DFT results

BaSrPdO3 (space group C2/m, monoclinic) by r2SCAN -> bulk over shear modulus 1.97, longitudinal sound speed 5.15 km/s, transverse sound speed 2.83 km/s, mean sound speed 3.16 km/s, Debye temperature 371 K, minimum lattice thermal conductivity 0.94 W/(m K)
NaSi2O4(OH)·H2O (space group Fdd2, orthorhombic) by r2SCAN -> bulk over shear modulus 1.67, longitudinal sound speed 6.12 km/s, transverse sound speed 3.53 km/s, mean sound speed 3.92 km/s, Debye temperature 529 K, minimum lattice thermal conductivity 1.5 W/(m K)
ScNiBN (space group P4/nmm) by r2SCAN (remark: metallic, and in good metals electrons carry most of the heat) -> bulk over shear modulus 1.84, longitudinal sound speed 8.30 km/s, transverse sound speed 4.66 km/s, mean sound speed 5.19 km/s, Debye temperature 716 K, minimum lattice thermal conductivity 2.1 W/(m K)
InAl2N3 (space group Cc, monoclinic) by r2SCAN -> bulk over shear modulus 1.82, longitudinal sound speed 8.07 km/s, transverse sound speed 4.54 km/s, mean sound speed 5.05 km/s, Debye temperature 658 K, minimum lattice thermal conductivity 1.8 W/(m K)
NbNiRuPt (space group Pmmm) by r2SCAN (remark: metallic, and in good metals electrons carry most of the heat) -> bulk over shear modulus 1.93, longitudinal sound speed 5.79 km/s, transverse sound speed 3.20 km/s, mean sound speed 3.57 km/s, Debye temperature 440 K, minimum lattice thermal conductivity 1.2 W/(m K)
La3Ag4Zn2 (space group C2/m, monoclinic) by r2SCAN (remark: metallic, and in good metals electrons carry most of the heat) -> bulk over shear modulus 3.15, longitudinal sound speed 3.32 km/s, transverse sound speed 1.57 km/s, mean sound speed 1.76 km/s, Debye temperature 182 K, minimum lattice thermal conductivity 0.43 W/(m K)
WMo2Fe (space group Cmmm) by r2SCAN (remark: metallic, and in good metals electrons carry most of the heat) -> bulk over shear modulus 2.09, longitudinal sound speed 5.78 km/s, transverse sound speed 3.12 km/s, mean sound speed 3.48 km/s, Debye temperature 422 K, minimum lattice thermal conductivity 1.1 W/(m K)
Ag2IrF8 (space group C2/m, monoclinic) by r2SCAN+rVV10 (remark: metallic, and in good metals electrons carry most of the heat) -> bulk over shear modulus 4.04, longitudinal sound speed 2.87 km/s, transverse sound speed 1.24 km/s, mean sound speed 1.40 km/s, Debye temperature 173 K, minimum lattice thermal conductivity 0.51 W/(m K)
Rb3LaAc2O6 (space group C2/m) by r2SCAN -> bulk over shear modulus 1.96, longitudinal sound speed 4.18 km/s, transverse sound speed 2.30 km/s, mean sound speed 2.57 km/s, Debye temperature 278 K, minimum lattice thermal conductivity 0.65 W/(m K)
Sc3CoNi (space group Pmmn, orthorhombic) by r2SCAN (remark: metallic, and in good metals electrons carry most of the heat) -> bulk over shear modulus 2.86, longitudinal sound speed 5.31 km/s, transverse sound speed 2.59 km/s, mean sound speed 2.91 km/s, Debye temperature 333 K, minimum lattice thermal conductivity 0.86 W/(m K)
Y4IrAg3 (space group R-3m) by r2SCAN (remark: metallic, and in good metals electrons carry most of the heat) -> bulk over shear modulus 2.74, longitudinal sound speed 3.97 km/s, transverse sound speed 1.96 km/s, mean sound speed 2.20 km/s, Debye temperature 232 K, minimum lattice thermal conductivity 0.55 W/(m K)
Sr2Rh2Sb (space group C2/c) by r2SCAN (remark: metallic, and in good metals electrons carry most of the heat) -> bulk over shear modulus 2.25, longitudinal sound speed 4.00 km/s, transverse sound speed 2.11 km/s, mean sound speed 2.36 km/s, Debye temperature 243 K, minimum lattice thermal conductivity 0.55 W/(m K)
Ti2Ir2PdCuAl2 (space group P-4m2) by r2SCAN (remark: metallic, and in good metals electrons carry most of the heat) -> bulk over shear modulus 4.39, longitudinal sound speed 5.07 km/s, transverse sound speed 2.12 km/s, mean sound speed 2.40 km/s, Debye temperature 294 K, minimum lattice thermal conductivity 0.88 W/(m K)
VFeB3 (space group Cmcm, orthorhombic) by r2SCAN (remark: metallic, and in good metals electrons carry most of the heat) -> bulk over shear modulus 1.25, longitudinal sound speed 9.84 km/s, transverse sound speed 6.13 km/s, mean sound speed 6.75 km/s, Debye temperature 1012 K, minimum lattice thermal conductivity 3.1 W/(m K)
Nd5Fe2B6 (space group R-3m, rhombohedral) by r2SCAN (remark: metallic, and in good metals electrons carry most of the heat) -> bulk over shear modulus 1.26, longitudinal sound speed 4.76 km/s, transverse sound speed 2.95 km/s, mean sound speed 3.26 km/s, Debye temperature 381 K, minimum lattice thermal conductivity 0.92 W/(m K)
SrLaAuSe3 (space group Cmcm, orthorhombic) by r2SCAN+rVV10 -> bulk over shear modulus 3.47, longitudinal sound speed 3.18 km/s, transverse sound speed 1.45 km/s, mean sound speed 1.64 km/s, Debye temperature 163 K, minimum lattice thermal conductivity 0.38 W/(m K)
Ta6IrSb (space group Pm-3, cubic) by r2SCAN (remark: metallic, and in good metals electrons carry most of the heat) -> bulk over shear modulus 2.27, longitudinal sound speed 4.65 km/s, transverse sound speed 2.45 km/s, mean sound speed 2.74 km/s, Debye temperature 313 K, minimum lattice thermal conductivity 0.78 W/(m K)
HfNi2Ir (space group P4/mmm) by r2SCAN (remark: metallic, and in good metals electrons carry most of the heat) -> bulk over shear modulus 2.06, longitudinal sound speed 4.97 km/s, transverse sound speed 2.70 km/s, mean sound speed 3.01 km/s, Debye temperature 375 K, minimum lattice thermal conductivity 1.0 W/(m K)
K3AlSe3 (space group P21/c, monoclinic) by r2SCAN+rVV10 -> bulk over shear modulus 2.43, longitudinal sound speed 3.29 km/s, transverse sound speed 1.69 km/s, mean sound speed 1.90 km/s, Debye temperature 181 K, minimum lattice thermal conductivity 0.38 W/(m K)
Cu2O(SO4) (space group Pnnm) by r2SCAN -> bulk over shear modulus 2.44, longitudinal sound speed 4.91 km/s, transverse sound speed 2.53 km/s, mean sound speed 2.83 km/s, Debye temperature 360 K, minimum lattice thermal conductivity 1.0 W/(m K)
Ru3AlGe2 (space group P4/mmm) by r2SCAN (remark: metallic, and in good metals electrons carry most of the heat) -> bulk over shear modulus 2.74, longitudinal sound speed 5.94 km/s, transverse sound speed 2.95 km/s, mean sound speed 3.31 km/s, Debye temperature 414 K, minimum lattice thermal conductivity 1.2 W/(m K)
Pd3Zn3Si (space group R-3m) by r2SCAN (remark: metallic, and in good metals electrons carry most of the heat) -> bulk over shear modulus 3.91, longitudinal sound speed 4.73 km/s, transverse sound speed 2.07 km/s, mean sound speed 2.33 km/s, Debye temperature 281 K, minimum lattice thermal conductivity 0.81 W/(m K)
Ag3Cu2F7 (space group I4/mmm, tetragonal) by r2SCAN -> bulk over shear modulus 7.66, longitudinal sound speed 3.97 km/s, transverse sound speed 1.33 km/s, mean sound speed 1.51 km/s, Debye temperature 191 K, minimum lattice thermal conductivity 0.67 W/(m K)
Na3In3SnS8 (space group R-3m, rhombohedral) by r2SCAN -> bulk over shear modulus 1.60, longitudinal sound speed 4.62 km/s, transverse sound speed 2.70 km/s, mean sound speed 2.99 km/s, Debye temperature 316 K, minimum lattice thermal conductivity 0.70 W/(m K)
MgO2 (space group Pa-3) by r2SCAN -> bulk over shear modulus 1.52, longitudinal sound speed 8.99 km/s, transverse sound speed 5.32 km/s, mean sound speed 5.89 km/s, Debye temperature 831 K, minimum lattice thermal conductivity 2.4 W/(m K)
Pb2WO5 (space group C2/m) by r2SCAN -> bulk over shear modulus 2.16, longitudinal sound speed 2.66 km/s, transverse sound speed 1.43 km/s, mean sound speed 1.59 km/s, Debye temperature 182 K, minimum lattice thermal conductivity 0.45 W/(m K)
Zr2GeSiSe2 (space group P-4m2) by r2SCAN (remark: metallic, and in good metals electrons carry most of the heat) -> bulk over shear modulus 1.49, longitudinal sound speed 5.60 km/s, transverse sound speed 3.33 km/s, mean sound speed 3.69 km/s, Debye temperature 412 K, minimum lattice thermal conductivity 0.96 W/(m K)
CaMn2ZrO6 (space group R3, rhombohedral) by r2SCAN+U -> bulk over shear modulus 2.18, longitudinal sound speed 6.95 km/s, transverse sound speed 3.71 km/s, mean sound speed 4.14 km/s, Debye temperature 545 K, minimum lattice thermal conductivity 1.6 W/(m K)
W2Mn2Fe2GaAl (space group P-4m2, tetragonal) by r2SCAN (remark: metallic, and in good metals electrons carry most of the heat) -> bulk over shear modulus 1.63, longitudinal sound speed 5.27 km/s, transverse sound speed 3.06 km/s, mean sound speed 3.40 km/s, Debye temperature 428 K, minimum lattice thermal conductivity 1.1 W/(m K)
V3CrAl2 (space group Cmmm, orthorhombic) by r2SCAN (remark: metallic, and in good metals electrons carry most of the heat) -> bulk over shear modulus 1.38, longitudinal sound speed 6.47 km/s, transverse sound speed 3.92 km/s, mean sound speed 4.34 km/s, Debye temperature 532 K, minimum lattice thermal conductivity 1.4 W/(m K)
Ca4In3Ge (space group Pmm2) by r2SCAN (remark: metallic, and in good metals electrons carry most of the heat) -> bulk over shear modulus 1.76, longitudinal sound speed 4.06 km/s, transverse sound speed 2.31 km/s, mean sound speed 2.56 km/s, Debye temperature 248 K, minimum lattice thermal conductivity 0.51 W/(m K)
Ca2Cu3ZnGe4 (space group P-4m2, tetragonal) by r2SCAN (remark: metallic, and in good metals electrons carry most of the heat) -> bulk over shear modulus 2.30, longitudinal sound speed 4.72 km/s, transverse sound speed 2.48 km/s, mean sound speed 2.77 km/s, Debye temperature 317 K, minimum lattice thermal conductivity 0.80 W/(m K)